GaP (gallium phosphide) [P42/mnm], (001) surface, 7.7 Å thick film by GGA-PBEsol => electron affinity (EA) 4.1 eV; vs experiment: GaP (F-43m): electron affinity 3.75 eV
ZrTiZnGa [I-4m2], substitutional Sc impurity at the Zr site (ScZr), sublattice concentration 1/8 by GGA-PBEsol => substitution energy 0.0 eV
Pb8S3Se4Te [P4/mmm], substitutional Cl impurity at the Se site (ClSe) (site 2 of 2), sublattice concentration 1/8 by PET-OMat-S (machine-learned potential) => substitution energy -0.4 eV
AlB2-type tantalum diboride(11-20) surface [P6/mmm], 6.2 Å thick film by DFT-LDA => calculated Eg 0.0 eV; vs experiment: bulk TaB2 (P6/mmm): band gap 0 eV (metallic, no gap)
VNi5 [Cmmm] by MEAM (force field) (remark: doubtful: it relaxed to a cell whose proportions differ from the given one's by over 8%) => GH 115.0 GPa, Hill Young's modulus EH 288.7 GPa, Poisson's ratio νH in the Hill approximation 0.255, vL (polycrystal) 6.535 km/s, transverse acoustic velocity vT in polycrystalline form 3.749 km/s, Debye temperature ΘD from the average sound velocity 547.0 K
La8Sn5P [I-4] by MS1 => density of states within about 0.4 eV of the Fermi energy 0.680 states/eV per atom
Ta4W2Mo3 [P-3m1], (10-10) surface, 11.7 Å film by r²SCAN => density of states within about 0.2 eV of the Fermi energy 0.788 states/eV per atom
LaPdIn2(001) surface [Cmcm], 7.5 Å thick film by GGA-PBEsol => workfunction 3.8 eV
V2Ru3 [I4/mmm], substitutional Zr impurity at the vanadium site (Zr_V), sublattice concentration 1/10 by DFT-LDA => density of states within about 0.4 eV of the Fermi energy 0.923 states/eV per atom
monoclinic wolframite-type copper tungstate(010) surface [P2/c], 16.6 Å thick film by r²SCAN (remark: not the ground state; doubtful: two programs disagree under PBEsol) => maximum atom-resolved spin moment 0.710 μB
RuRhNi2 [I-4m2] by HSE => calculated Eg 0.0 eV
Ru2Co2NiSi10 [C2/m], (110) surface, 9.1 Å film by WC (remark: doubtful: it includes the strain energy of another functional's geometry) => surface energy σ 1.9 J m⁻²
A15 V3Sb, substitutional Ga impurity at the Sb site (Ga_Sb), sublattice concentration 1/8 by r²SCAN => substitution energy 0.3 eV
Hf3ZrSe5Te3 [P1], Nb substituting for Hf (next to 4 Se and 2 Te), 1 in 6 by rVV10 (remark: doubtful: the moment doesn't fit the electron count, so bands are partly filled on this k-mesh) => net magnetic moment of the simulation cell (spin only) 0.547 μB, maximum atom-resolved spin moment 0.364 μB
Y3Pd3Ag2(10-11) surface [P63/mcm], 11.0 Å thick film by GGA-PBEsol => density of states within about 0.2 eV of the Fermi energy 0.616 states/eV per atom
L12 trinickel aluminide, substitutional Re impurity at the Ni site (ReNi), sublattice concentration 1/24 by BLYP => density of states within about 0.4 eV of the Fermi energy 0.957 states/eV per atom, net magnetic moment of the simulation cell (spin only) 0.004 μB, maximum atom-resolved spin moment 0.001 μB
Mo12Rh3Pb [Fm-3] by MS-PBEl (remark: doubtful: it includes the strain energy of another functional's geometry) => Mo3Rh–Mo3Pb mixing energy (Pm-3n endmembers as reference) 1.038 meV per atom
Fe2Te [P-3m1], sheet, 2 layers thick by DFT-LDA => energy of cleavage 0.4 J m⁻²
AgAuSn [F-43m], neutral Au-on-Sn antisite (AuSn), 24 atoms per supercell, pure elements as reference by mBEEF (remark: doubtful: it includes the strain energy of another functional's geometry) => ΔEf 1.0 eV
CdHg4S2Se3 [Imm2] by r²SCAN => average volume per atom 28 Å³ per atom
La2RhPdGe4 [Amm2], (110) surface, 6.2 Å film by HSE => density of states within about 0.2 eV of the Fermi energy 0.330 states/eV per atom
Mg3HfNi4(110) surface [P4/mmm], 6.5 Å thick film by GAM (remark: doubtful: it includes the strain energy of another functional's geometry) => surface energy σ 1.6 J m⁻²
Mg3Y2Au4(11-20) surface [P-3m1], 9.5 Å thick film by r²SCAN+SOC => workfunction 3.7 eV
ordered W0.6875Mo0.3125 [Pm], neutral W vacancy defect (VW) (site 3 of 8), calculated in a cell of 32 atoms by HSE => density of states within about 0.4 eV of the Fermi energy 0.382 states/eV per atom